Compound & Symmetry & Case & Method & Remark & Surface energy σ [J/m^2] \\
\hline
ordered AlAs$_{0.2}$Sb$_{0.8}$ & R3m & (11$\bar{2}$0)-oriented surface, 8.6 Å film & DFT-PBE & doubtful: it includes the strain energy of another functional's geometry & 0.53 \\